First-principles data

crystal	space group	functional	remark	excess enthalpy over a mechanical mixture of P3m1 TiSi3O8 and P3m1 TiSn3O8 [meV atom⁻¹]
trigonal TiSnSi2O8	P3m1	MACE-MPA-0 (machine-learned potential)	doubtful: the cell and its end members may not have kept one structure	14.93